Calculated properties

[r²SCAN] As vacancy carrying 2 added H near the interface of an Al₂O₃ layer on As-terminated In₀.₅Ga₀.₅As(001), 1.1 Å deep in In₀.₅Ga₀.₅As, interface 1, top As-terminated In₀.₅Ga₀.₅As(001)/Al₂O₃ interface (remark: one site in one model; not checked against measurements): binding energy (positive if bound) relative to 2 separate atoms of interstitial H 9.1 Å into the In0.5Ga0.5As (Fermi level at the VBM of In0.5Ga0.5As) = 2.07 eV, binding energy (positive if bound) relative to 2 separate atoms of interstitial H 9.1 Å into the In0.5Ga0.5As (Fermi level at mid-gap of In0.5Ga0.5As) = 2.27 eV, binding energy (positive if bound) relative to 2 separate atoms of interstitial H 9.1 Å into the In0.5Ga0.5As (Fermi level at the CBM of In0.5Ga0.5As) = 2.46 eV